First-principles data

DFT-r2SCAN gives the complex formed by a substitutional Sn impurity at the Hf site and a substitutional C impurity at the O site in m-HfO2 (O site, CN = 3 (Hf), d_avg = 2.08 Å, M = 0 μB (q = +2), 1 μB (q = +1), metastable at q = +1) (remark: it has rearranged away from the named sites; one charge is never the lowest (negative U); from an extrapolated curve; such values missed their lab check) a relaxation energy (charge +1, from the geometry of charge +2) of 0.87 eV and a Huang Rhys factor (charge +1, from the geometry of charge +2) of 33.